With DD-r2SCAN, we obtain for a vacancy–barium defect pair (V_O–Ba_Hf) in monoclinic HfO2 [P21/c] (oxygen site having 3 hafnium neighbours, mean distance 2.08 Å, excess of spin-up over spin-down worth 0 μB at charge -2 and 1 μB at charge -3) (remark: a lower electronic state was found; the host also self-traps holes; such values missed their lab check) a luminescence band width at 0 K for capture of a hole by the defect with charge -3 of 0.49 eV.
Calculations on the reaction Al-O-H* + ZrCl4 → Al-O-ZrCl3* + HCl (next cycle's ligand exchange; following O-H* + AlMe3 → O-AlMe2* + CH4 and then O-AlMe2* + H2O → O-AlMe(OH)* + CH4 and then O-AlMe(OH)* + H2O → O-Al(OH)2* + CH4; the grafted Al is bonded to one O and one OH of the surface) on α-cristobalite SiO2(101) with a single-silanol density of 4.9 nm⁻² (in-plane supercell area of 1.63 nm²) with r2SCAN+rVV10 (remark: not checked against measurements; the starting surface has a lower form) yield an energy change on reactant adsorption (adsorbed minus separated) of -1.79 eV, an energy of the separated products relative to the separated reactants of -0.49 eV, a reaction energy from separated reactants to separated products at the most favorable site found of -0.69 eV, an energy change on going from infinitely separated reactants to surface-bound products, before any desorb of -0.94 eV and an energy required to desorb the gaseous product of 0.45 eV.